Computed values

formula & symmetry & method & absorption of a small sphere in water (400 to 700 nm) [μm²/μm³] & absorption of a small sphere in water (700 to 1350 nm) [μm²/μm³] \\
\hline
Sr2CaGe2N2 & P21/m & r²SCAN & 9.7 & 7.8 \\
Ba2Zn3 & Cmce & r²SCAN & 20 & 5.8 \\
Mg8GaAl2 & Immm & r²SCAN & 5.8 & 2.5 \\
CuSe2 & P63/mmc & r²SCAN & 28 & 11 \\
Cu6AuZn2 & C2/m & r²SCAN & 30 & 0.63 \\
AgCuZnGeTe4 & I-4 & r²SCAN+rVV10 & 7.2 & 4.9 \\
CaLaSi4 & I-4m2 & r²SCAN & 16 & 5.3 \\
Ba2Pt6AlSi & R-3m & r²SCAN & 15 & 5.4 \\
SrIr2Zn2 & I4/mmm & r²SCAN & 12 & 2.8 \\
La2Ni4PdGe3 & P-4m2 & r²SCAN & 21 & 6.7 \\
VCo5Ga2 & I4/mmm & r²SCAN & 10 & 3.4 \\
TaVRhIr & I-4m2 & r²SCAN & 9.0 & 4.3 \\